Calculated properties

Compound; Space group; Case; Theory; Remark; Result
single interstitial Co atom in a-Si4O5N2; -; charge +2, Fermi level at mid-gap, mean over cells' lowest sites; DD-PBE0 on r2SCAN geometries; "not checked against measurements; a learned potential made the glass"; solution energy (against a free Co atom) -1.14 eV
a-In–Ga–Zn–O with cation ratio In:Ga:Zn = 1:3:2; -; "Zn atom (with a share of the trapped electrons; neighbours O at 1.98, 2.02 and 2.10 Å; nearest metal Ga at 2.47 Å; 1.61 Å from the defect) at an O vacancy with one H 3.9 Å away (charge -1; as H on metal; the missing O was bonded to 1 Ga and 3 Zn; the metals nearest to the vacant site are Ga at 1.6 Å, Zn at 1.6 Å, Ga at 2.0 Å, Ga at 3.2 Å and Ga at 3.3 Å)"; LAK on r2SCAN geometries; "such values missed their lab check; a learned potential made the glass; it may ionize in a larger cell; metals trap two of the electrons, and in HSE06 such forms are almost never as stable as charge +1"; "quadrupole coupling C_Q of ⁶⁷Zn 26.0 MHz; field-gradient asymmetry η 0.23"
an extra In atom in amorphous WSi2; -; relaxed from the largest voids, mean over sites; PBEsol on r2SCAN geometries; "the same calculation in r2SCAN missed its lab check; a learned potential made the glass; single hops understate the barrier to diffusion"; "barrier of the easiest single hop 1.04 eV; solution energy at the easiest hop's saddle (against bulk In) 2.16 eV"
elementary step MoO2Cl2* → MoO2Cl* + Cl* on the Cl-precovered (7.4 per nm²) Si-terminated Mo3Si(110) surface; -; 1.35 nm² cell; harmonic transition-state theory on r2SCAN+rVV10//rev-vdW-DF2; "the same calculation in rev-vdW-DF2 missed its lab check on clean surfaces' barriers; the layer rearranges into a higher form than its reference, and a lower one may exist; the barrier may be too high, as the path starts above the reactants' lowest state; the saddle is mainly another motion than the bond's breaking; may be too fast, as any rise to the separated fragments isn't counted"; "log10 of the forward rate constant in s⁻¹ (200 °C) -4.8; log10 of the forward rate constant in s⁻¹ (300 °C) -1.7; log10 of the forward rate constant in s⁻¹ (400 °C) 0.5"
polar orthorhombic (Pca21) ZrO2 with La on 6.25% of the cation sites and Ta on 6.25% of the cation sites; -; (001) film at +2% biaxial strain, one quasi-random Zr28La2Ta2O64 cell, uniform polarization reversal through the tetragonal structure; r2SCAN+rVV10; "not checked against measurements; probably an upper bound; the tetragonal structure is distorted"; switching barrier 19.0 meV per formula unit
α-AlF3(01-12) at its sixfold site; -; reaction Al* + 3 F* + 3 CF3COOH(g) → Al vacancy + Al(CF3COO)3(g) + 3 HF(g) at a top Al atom (originally bonded to 6 F), 1.92 nm² cell; RPBE//r2SCAN+rVV10; r2SCAN+rVV10 missed its lab check on which materials etch; overall reaction energy per atom removed 3.79 eV
cubic BAs; F-43m; Si on B's site next to Si on B's site, in its lowest form at each charge; DD-r2SCAN; "the pair may not be bound; not checked against measurements"; "transition level above valence band (+2/+1) 1.39 eV; pressure coefficient of the transition level's height above the valence band (+2/+1) -9 meV/GPa; pressure coefficient of the transition level's depth below the conduction band (+2/+1) 2 meV/GPa"
amorphous HfO2 between TaN(001) electrodes with 4.8 more O per nm²; -; "N atom (bonded to 5 Ta at 2.11 to 2.34 Å and 1 Hf at 2.51 Å; 3.0 Å from the defect's centre; 0.4 Å outside the electrode's outer plane) at H on O's site (1.9 Å into the amorphous HfO2 from the electrode's outer plane) in a stack"; LAK ΔSCF on r2SCAN geometries; "atoms' shifts narrowly missed their lab check; one small model of the interface; the stack has a lower, rebuilt form; includes a wider rearrangement of the stack; atoms move off their sites"; core-level N 1s binding-energy shift (relative to the same atom without the defect) 0.61 eV
amorphous InGaZnO4 (cooled at 270 K/ps); -; "Ga atom (bonded to 4 O; 2.99 Å from the defect) at an O vacancy (charge +2; the missing O was bonded to 1 In and 2 Ga; nearest metals Ga at 2.0 Å, In at 2.1 Å, In at 2.8 Å, Ga at 3.0 Å and Ga at 3.1 Å)"; HSE06 on r2SCAN geometries; "such values missed their lab check; a learned potential made the glass; the sign means little, as η is near 1"; quadrupole coupling C_Q of ⁷¹Ga 19.2 MHz
hydroxylated (010) surface of β-Ga2O3 with terminal and bridging OH densities of 5.8 and 5.8 nm⁻², respectively; -; reaction O-H* + Sn(OMe)4 → O-Sn(OMe)3* + MeOH (first ligand exchange), 1.37 nm² cell; ωB97M-V//r2SCAN+rVV10; "r2SCAN+rVV10 missed its lab check on barriers; a higher saddle may lie on the way; other bonds change too"; activation barrier (from the adsorbed state) 1.64 eV
one Zr atom on free-standing monolayer 1H-MoSe2 with O in place of one Se of the upper face; -; -; r2SCAN+rVV10; "not checked against measurements; the top is a crossing of two electronic states; the highest hop lies on one face, not in the crossing; a lower state that displaces an atom of the sheet isn't counted"; barrier to pass through the sheet from its deepest site 1.94 eV
Ta4N5; I4/m; H hopping between interstitial positions; r2SCAN; not checked against measurements; "migration barrier for diffusion in three dimensions (without zero-point energy) 2.03 eV; migration barrier for diffusion in three dimensions (with zero-point energy) 1.95 eV"
free-standing (-111) slab of monoclinic (P21/c) Hf0.5Zr0.5O2 with 6 cation layers; -; Hf and Zr in alternate planes, bare, doped with 1 Y for Hf and 1 interstitial H per 44 Å² cell, dopants in the outermost cation layer; PBEsol on r2SCAN+rVV10 geometries; not checked against measurements; "solution energy (taking up bixbyite Y2O3 and H2O and giving off monoclinic HfO2) -1.518 eV per Y; change on doping in the vacuum-level step (face near the dopants minus far face) -0.90 eV"
single germanium vacancy near the boundary between SiO2 and (001) Si0.75Ge0.25 pseudomorphically strained to silicon; -; 6.1 Å into the Si0.75Ge0.25 from interface 2, at a site bonded to 1 Ge + 3 Si, Fermi level at the VBM of Si0.75Ge0.25, against Ge; HSE06; "one site in one model; a nearby site is lower; a lower state of another sort isn't counted; not converged with the cell's size; not checked against measurements"; "formation energy (charge -1) 4.30 eV; formation energy (charge -2) 5.05 eV"
CH3O adsorbed on Mo(110) precovered with 1.1 PhMe per nm²; -; 1.75 nm² cell; optB88-vdW//rev-vdW-DF2; the same calculation in rev-vdW-DF2 missed its lab check on clean surfaces; formation energy (against CH4(g), H2O(g) and H2(g)) -0.57 eV
CH2CH2I adsorbed on the Ru(0001) surface precovered with 2.9 × 10^14 CH2CHCH2/cm²; -; 1.02 nm² cell; r2SCAN+rVV10//rev-vdW-DF2; "the same calculation in rev-vdW-DF2 missed its lab check on clean surfaces; an adsorbed state may be short-lived"; formation energy (against CH4(g), HI(g) and H2(g)) 0.91 eV
saddle point for acidic hydrolysis of the Ti-O bond in Ti(OH)3-OTi(OH)3, a cluster model of TiO2, by H3O⁺ in water; -; "1 further explicit water, etchant at 1 mol/L, hydrolysis; at this point: Ti-O breaks"; ωB97M-V/SMD//B3LYP-D4; -; "Ti-O Wiberg bond order (bond to the leaving group) 0.06; intrinsic atomic orbital charge on the central Ti 1.43 e; intrinsic atomic orbital charge on the leaving O -0.80 e"
Re; P6_3/mmc; Hf_Re defect; r2SCAN; not checked against measurements; solution energy (against bulk Hf) 0.84 eV
reaction AlH(CH3)2Cl* + Cu* → AlH(CH3)Cl* + Cu(CH3)* on Al/Cu-terminated θ-CuAl2(101); -; -; rev-vdW-DF2; "this method missed its lab check; a bond is so stretched that an adsorbate may be little more than its pieces; the saddle is only one stage's, and another may be higher; the barrier may be far too high, as the path may not begin at the reactant's lowest pose; DFT didn't follow the whole path"; activation barrier from the separately adsorbed reactants 0.86 eV
m-ZrO2; -; Cl_O-Ga_Zr pair, charge +1, spin 1/2, on the O site with 3 Zr at a mean 2.09 Å, about C1 symmetry, nucleus: Zr with 7 O at 2.05 to 2.30 Å, 2.05 Å from the atom with the most spin; PBEsol on HSE06 geometries; "this charge is never the stable one; the isotropic part is numerically unsure by about 3 MHz; the isotropic part lacks core polarization"; isotropic ⁹¹Zr hyperfine coupling a 10.1 MHz
Si2CN4; Aea2; P_i defect; DD-RSH-CAM; "a lower state may be missing; the carriers may be the host's own; a charge may not be stable; this method missed its lab check"; "transition level above valence band (-1/-2) 5.61 eV; transition level below conduction band (-1/-2) 1.85 eV; transition level above valence band (-2/-3) 6.10 eV; transition level below conduction band (-2/-3) 1.36 eV"
periodic (101) heterostructure of rutile-structured TiO2 and SnO2; -; 3 and 1 cation planes in turn, stress-free, space group Pc, the ideal rutile cell's axes; PBEsol on r2SCAN+rVV10 geometries; "not checked against measurements; the rutile cell can't hold a distortion that may lower it"; "mean Born effective charge of O along a -2.73 e; mean Born effective charge of O along b -2.75 e; mean Born effective charge of O along c -3.25 e"
WSe2; -; Se knock-on, 2H polytype, bonded to 3 W, 150-atom cell at 0 K, at r2SCAN+rVV10's lattice, kicked about 3° off the line of one of its bonds, towards that neighbour, 3° from pointing at a bonded neighbour, 46° from the c axis, on a line that passes 0.1 Å from the W atom 2.5 Å ahead, one trajectory after a recoil of 35.7 eV; r2SCAN molecular dynamics; -; "potential energy over the perfect crystal's (at 63.45 fs) 13.15 eV; potential energy over the perfect crystal's (at 93.94 fs) 22.05 eV; potential energy over the perfect crystal's (at 137.82 fs) 26.88 eV; potential energy over the perfect crystal's (at 208.29 fs) 25.76 eV; potential energy over the perfect crystal's (at 310.75 fs) 22.03 eV; potential energy over the perfect crystal's (at 465.52 fs) 20.63 eV"
2H-CdSe (P6₃mc) with Ga substituting for 2.78% of the Cd, 4.9×10²⁰ cm⁻³; -; periodic array of neutral dopants, at the undoped r2SCAN+rVV10 lattice, no spin-orbit coupling; r2SCAN; not checked against measurements; "band velocity relative to the undoped band's (corrected for the array's band folding, at the Fermi surface) 0.95; spectral weight kept by the unfolded band (at the Fermi surface) 78 %; share of the band on Ga (at the Fermi surface) 10 %; share of the band on the replaced atom before doping (at the Fermi surface) 1.3 %"
Rh; Fm-3m; Ca migration by the vacancy mechanism, on Rh's site, paired with a vacancy of Rh; r2SCAN; not checked against measurements; "migration barrier (in all three dimensions) 1.80 eV; top of the highest hop in which the guest moves (above the lowest guest-vacancy pair) 0.33 eV; solute-vacancy binding energy (positive if they attract) 0.47 eV"
Au diffusion along the coincidence interface of Rh(111) with Ti-terminated TiN(111); -; matched at 16:13 surface cells, rotated by 13.9°, TiN strained by -0.4% and -0.4%; RPBE; "the same calculation in r2SCAN missed its lab check; an idealized interface; metastable, as the host can rebuild around the defect"; "activation energy including any defect formation (along [-101]) 2.90 eV; activation energy including any defect formation (along [1-21]) 2.90 eV; activation energy in the easiest direction minus the bulk's -0.29 eV; activation energy in the easiest direction minus the bulk's, plus the segregation energy -0.60 eV"
one Ru atom adsorbed on two Ti monolayers grown pseudomorphically on Ta(110); -; -; RPBE; "the same calculation in r2SCAN+rVV10 missed its lab check on metal adatoms; the added element's arrangement is assumed"; adsorption energy from the free atom (negative if bound) -6.279 eV
planar-constrained hexagonal h-AlN with 16.7% of the cations replaced by Mg and 16.7% by Zr; -; clamped to the wurtzite phase's (0001) plane at +2% biaxial strain, one quasi-random Al32Mg8Zr8N48 cell; r2SCAN+rVV10; -; "effective coordination number of N 3.9; mean bond length of N 1.943 Å"
monoclinic HfO2; P2_1/c; C_O-S_O pair, charge -1, spin 1/2, on the O site with 4 Hf at a mean 2.20 Å and the O site with 3 Hf at a mean 2.08 Å, about C1 symmetry, nucleus: Hf with 6 O at 2.10 to 2.23 Å, 1 C at 2.20 Å and 1 S at 3.02 Å, 2.2 Å from the atom with the most spin; r2SCAN on HSE06 geometries; this charge is never the stable one; net spin on the atom (in its Voronoi cell) 0.001 electrons
gas-phase ligand exchange between HfHF3 and SiH4 to form HfH2F2 and SiH3F; -; -; r2SCAN-D4//ωB97X-D3(BJ); "not checked against measurements; the saddle lies below the separated products"; activation enthalpy at 298 K (from separated reactants, singlet path) 90.2 kJ/mol
the gas-phase dissociative ionization e⁻ + P(SiMe3)Cl2 → PCl2 + SiMe3⁺ + 2 e⁻; -; -; B2GP-PLYP-D3(BJ)//ωB97X-D3(BJ); not checked against measurements; thermochemical threshold energy at 0 K 9.06 eV
a-Ga-Zn-O (cation ratio Ga:Zn = 1:2); -; "O atom (bonded to 1 Ga and 3 Zn; 3.95 Å from the defect) at an O vacancy holding one H (charge +1; as H on metal; the missing O was bonded to 1 Ga and 3 Zn; nearest metals Zn at 1.8 Å, Zn at 1.9 Å, Zn at 2.8 Å, Ga at 3.0 Å and Zn at 3.2 Å)"; HSE06 on r2SCAN geometries; "such values missed their lab check; a learned potential made the glass; includes a lasting rearrangement of the glass"; quadrupole coupling C_Q of ¹⁷O -3.09 MHz